Ge3As2P in No. 12 / r²SCAN+rVV10 shifted to the HSE06 gap / refractive index extrapolated to infinite wavelength 3.52 / electronic dielectric constant 12.4 / optical constant n at 589 nm 4.10 / zero-frequency electronic birefringence Δn(0) 0.057 / refractive-index anisotropy at 589 nm 0.539 / direct absorption onset at α = 1 μm⁻¹ 1.41 eV
Sr2Cu2TeSF2 in P4mm / r²SCAN shifted to the HSE06 gap / refractive index extrapolated to infinite wavelength 2.36 / electronic dielectric constant 5.58 / optical constant n at 589 nm 2.53 / zero-frequency electronic birefringence Δn(0) 0.118 / refractive-index anisotropy at 589 nm 0.191 / direct absorption onset at α = 1 μm⁻¹ 2.38 eV
AgCuSc2O4 in No. 187 / r²SCAN shifted to the HSE06 gap / refractive index extrapolated to infinite wavelength 2.21 / electronic dielectric constant 4.89 / optical constant n at 589 nm 2.31 / zero-frequency electronic birefringence Δn(0) 0.119 / refractive-index anisotropy at 589 nm 0.151 / Abbe no. 15
neodymium phosphate in No. 14 / r²SCAN shifted to the HSE06 gap / refractive index extrapolated to infinite wavelength 1.78 / electronic dielectric constant 3.17 / optical constant n at 589 nm 1.80 / zero-frequency electronic birefringence Δn(0) 0.051 / refractive-index anisotropy at 589 nm 0.054 / Abbe no. 66 [observed: refractive index = 1.795 (monazite, at 589 nm, middle principal value, natural mineral)]
boron thiophosphate in No. 23 / r²SCAN+rVV10 shifted to the HSE06 gap / refractive index extrapolated to infinite wavelength 2.17 / electronic dielectric constant 4.71 / optical constant n at 589 nm 2.24 / zero-frequency electronic birefringence Δn(0) 0.334 / refractive-index anisotropy at 589 nm 0.366 / Abbe no. 22
AuTiS2 in No. 194 / r²SCAN shifted to the HSE06 gap / refractive index extrapolated to infinite wavelength 4.32 / electronic dielectric constant 18.7 / optical constant n at 589 nm 2.81 / zero-frequency electronic birefringence Δn(0) 0.147 / refractive-index anisotropy at 589 nm 1.288 / direct absorption onset at α = 1 μm⁻¹ 0.39 eV
KLaPaS4 in No. 74 / r²SCAN+rVV10 shifted to the HSE06 gap / refractive index extrapolated to infinite wavelength 2.10 / electronic dielectric constant 4.40 / optical constant n at 589 nm 2.20 / zero-frequency electronic birefringence Δn(0) 0.043 / refractive-index anisotropy at 589 nm 0.160 / direct absorption onset at α = 1 μm⁻¹ 1.88 eV
Li2CoF4 in No. 12 / r²SCAN+U shifted to the HSE06 gap / refractive index extrapolated to infinite wavelength 1.44 / electronic dielectric constant 2.09 / optical constant n at 589 nm 1.45 / zero-frequency electronic birefringence Δn(0) 0.017 / refractive-index anisotropy at 589 nm 0.018 / Abbe no. 84